Crystal; Symmetry; Case; Functional; Remark; Result
Zr6CN3; No. 146; neutral N vacancy defect (Vac_N) (site 1 of 3), supercell size: 30 atoms; GGA-PBEsol; -; D(E) averaged from about 0.4 eV below to about 0.4 eV above EF 0.588 states/eV per atom
HfTiN2; Pmmn; -; r²SCAN; -; D(E) averaged from about 0.4 eV below to about 0.4 eV above EF 0.324 states/eV per atom
PtCuAl4; I422; -; GGA-PBEsol; -; D(E) averaged from about 0.4 eV below to about 0.4 eV above EF 0.368 states/eV per atom
Hf2ZrTi2N5; No. 44; C atom occupying a N lattice site (C_N) (site 4 of 5), x_C = 20%; MS2; -; D(E) averaged from about 0.4 eV below to about 0.4 eV above EF 0.338 states/eV per atom
Al2CS; R3m; P substituting for S, 14.3% P; MS2; -; D(E) averaged from about 0.4 eV below to about 0.4 eV above EF 0.154 states/eV per atom
Pt2Pd4Si3; No. 38; Zn atom occupying a Pd lattice site (Zn_Pd) (site 1 of 3), 1 out of 16; LAK; -; D(E) averaged from about 0.4 eV below to about 0.4 eV above EF 0.159 states/eV per atom
InGaTe2; No. 166; As atom occupying a Te lattice site (As_Te), x_As = 12.5%; GGA-PBE; -; D(E) averaged from about 0.4 eV below to about 0.4 eV above EF 0.369 states/eV per atom
HfZr2Ti3N6; No. 1; neutral N vacancy defect (Vac_N) (next to 1 Hf, 3 Ti and 2 Zr), supercell size: 36 atoms; GGA-PBEsol; -; D(E) averaged from about 0.4 eV below to about 0.4 eV above EF 0.389 states/eV per atom
LiCoAs; No. 129; neutral Li-on-As antisite defect (Li_As), supercell size: 24 atoms; GGA-PBEsol; -; D(E) averaged from about 0.4 eV below to about 0.4 eV above EF 0.509 states/eV per atom
LaRu2P2; I4/mmm; -; SCAN; -; D(E) averaged from about 0.4 eV below to about 0.4 eV above EF 0.460 states/eV per atom
Ta3NbS7Se; No. 156; Sb atom occupying a Se lattice site (Sb_Se), 1 out of 4; r2SCAN+D3(BJ); doubtful: the cells may differ in a second way, such as a distortion that only some of them made, so their differences needn't come from the stated change; D(E) averaged from about 0.4 eV below to about 0.4 eV above EF 0.555 states/eV per atom
HfNbCN; No. 123; P atom occupying a C lattice site (P_C), x_P = 25%; GGA-PBE; -; D(E) averaged from about 0.4 eV below to about 0.4 eV above EF 0.287 states/eV per atom
B1 ZrN; -; neutral H at an interstitial site (H_i), supercell size: 32 atoms; optB86b-vdW; -; D(E) averaged from about 0.4 eV below to about 0.4 eV above EF 0.315 states/eV per atom
Ca2AsP5; No. 8; -; GGA-PBEsol; -; "D(E) averaged from about 0.4 eV below to about 0.4 eV above EF 0.096 states/eV per atom; alloy formation enthalpy from the C2/m parent compounds CaAs3 and CaP3 22.70 meV atom⁻¹"
Li2MgPb; No. 225; -; PBEsol+D3(BJ); doubtful; D(E) averaged from about 0.4 eV below to about 0.4 eV above EF 0.224 states/eV per atom
ScSn3; No. 194; neutral Sc vacancy defect (Vac_Sc), supercell size: 24 atoms; r²SCAN; -; D(E) averaged from about 0.4 eV below to about 0.4 eV above EF 0.515 states/eV per atom
Lu2Zn17; No. 166; -; BLYP; -; D(E) averaged from about 0.4 eV below to about 0.4 eV above EF 0.228 states/eV per atom
TiMoN2; No. 187; -; r²SCAN; -; D(E) averaged from about 0.4 eV below to about 0.4 eV above EF 0.291 states/eV per atom
TaWMoN3; R3; neutral Ta-on-Mo antisite, 24-atom cell; DFT-LDA; -; D(E) averaged from about 0.4 eV below to about 0.4 eV above EF 0.432 states/eV per atom
Hf2Si2PI; No. 99; neutral I vacancy defect (Vac_I), supercell size: 24 atoms; r²SCAN; -; D(E) averaged from about 0.4 eV below to about 0.4 eV above EF 0.332 states/eV per atom
Hf3W3C5; No. 8; -; r²SCAN; -; D(E) averaged from about 0.4 eV below to about 0.4 eV above EF 0.346 states/eV per atom
SnSi4C2Ge3; No. 8; neutral Si vacancy defect (Vac_Si) (site 3 of 4), supercell size: 30 atoms; r²SCAN; -; D(E) averaged from about 0.4 eV below to about 0.4 eV above EF 0.188 states/eV per atom
Heusler LiAg2In; No. 225; -; GGA-PBE; -; D(E) averaged from about 0.4 eV below to about 0.4 eV above EF 0.287 states/eV per atom
3R-NbS2; -; Sb atom occupying a Nb lattice site (Sb_Nb), x_Sb = 25%; GFN1-xTB (tight binding); doubtful: it relaxed to a cell whose proportions differ from the given one's by over 8%; D(E) averaged from about 0.4 eV below to about 0.4 eV above EF 0.710 states/eV per atom
MoSi3C4; No. 156; neutral C vacancy defect (Vac_C) (site 3 of 4), supercell size: 32 atoms; GGA-PBEsol; -; D(E) averaged from about 0.4 eV below to about 0.4 eV above EF 0.273 states/eV per atom
Ta3Nb5; Pmmm; -; GGA-PBEsol; -; D(E) averaged from about 0.4 eV below to about 0.4 eV above EF 1.376 states/eV per atom
LuCu5; No. 216; -; WC; -; D(E) averaged from about 0.4 eV below to about 0.4 eV above EF 0.480 states/eV per atom
PtCuNi; No. 216; -; rSCAN; doubtful; "D(E) averaged from about 0.4 eV below to about 0.4 eV above EF 1.001 states/eV per atom; spin polarisation in the vicinity of the Fermi level -63.58 %"
Au; Fm-3m; -; GGA-PBE; doubtful: the k-mesh, or the interpolation on it, may be too coarse; D(E) averaged from about 0.4 eV below to about 0.4 eV above EF 0.254 states/eV per atom
NbW3Se8; No. 25; -; optB88-vdW; -; D(E) averaged from about 0.4 eV below to about 0.4 eV above EF 0.287 states/eV per atom
ZrMoS4; No. 187; -; PBE+D3(BJ); -; "D(E) averaged from about 0.4 eV below to about 0.4 eV above EF 0.194 states/eV per atom; Voigt–Reuss–Hill shear modulus 23.77 GPa; Young's modulus E in the Hill approximation 61.96 GPa; second-order elastic constant C11 159.9 GPa; second-order elastic constant C12 70.87 GPa; second-order elastic constant C13 9.90 GPa"
Ge3Sn; P3m1; Al substituting for Ge (next to 1 Ge and 3 Sn), 1 in 27; WC; -; D(E) averaged from about 0.4 eV below to about 0.4 eV above EF 0.128 states/eV per atom